## Mg₂Pb₂SnSe₂Te₃ in Imm2, No. 44
B1WC results
remark: doubtful: it includes the strain energy of another functional's geometry
enthalpy of mixing ΔH_mix from the Immm end members Pb₃Mg₂Se₂Te₃ and Sn₃Mg₂Se₂Te₃: 0.855 meV per atom